Calculations on triclinic As4 Ba3 Ir3 Ni1 Ru2 Sb2 (space group P1, No. 1) with DFT-r2SCAN yield a volume of 22.6 Å³/atom. With rVV10, we obtain for triclinic Mo1 Se1 Te3 Ti1 (space group P-1, No. 2) a density of states within about 0.4 eV of the Fermi level of 0.708 states/eV per atom. Calculations on tetragonal Ge1 Mg2 Pt1 Sr1 (space group I4mm, No. 107) with DFT-HSE06 yield a density of states within about 0.4 eV of the Fermi level of 0.350 states/eV per atom. With DFT-PBEsol, we obtain for the (100) facet of tetragonal Fe1 Ir2 Rh1 (space group I4/mmm, No. 139) (5.7 Å film) a work function of 5.18 eV. Calculations on the (101) surface of Rh2AgSn2 (space group P4/mbm) (11.4 Å film) with BEEF-vdW yield a density of states within about 0.2 eV of the Fermi level of 0.484 states/eV per atom. With DFT-PBEsol, we obtain for C_S in tetragonal tin disulfide (space group I4₁/amd, No. 141) (1 in 16) a computed gap between filled and empty levels of 0.276 eV. With r²SCAN+SOC, we obtain for cubic Ba1 Cu1 Si1 (space group P2₁3, No. 198) a density of states within about 0.4 eV of the Fermi level of 0.536 states/eV per atom. With r²SCAN+rVV10, we obtain for the (100) surface of Sr2MnO3F (space group P4/nmm) (5.7 Å film) (remark: not the ground state) a magnetic moment of 0.57 μB/atom.